Q: What does B3LYP-D4/C-PCM with 12 explicit outer waters give for [Hf(HPO4)(H2PO4)(OH)(H2O)3] dissolved in water (pentagonal bipyramidal, singlet, ligand bound by 3 phosphoryl O, protonated at phosphoryl O ×3; ligand, in any protonation state: phosphate)?
A: The mean bond length from Hf to the ligand's phosphoryl O is 2.155 Å, the mean bond length from Hf to hydroxide is 2.045 Å, the mean bond length from Hf to water is 2.249 Å, the number of hydrogen bonds donated to the outer waters is 7 and the number of hydrogen bonds accepted from the outer waters is 7.